[DFT-HSE06] baddeleyite (ZrO₂), chlorine-carbon pair (Cl_O–C_O), charge 0, spin 1/2, on the O site with 4 Zr at a mean 2.21 Å and the O site with 3 Zr at a mean 2.09 Å, about C1 symmetry, nucleus: Zr with 6 O at 2.09 to 2.23 Å, 1 C at 2.27 Å and 1 Cl at 3.24 Å, 2.27 Å from the atom with the most spin (remark: this charge is never the stable one; the isotropic part lacks core polarization): ⁹¹Zr anisotropic hyperfine coupling constant b (A∥ = a + 2b) = -1.24 MHz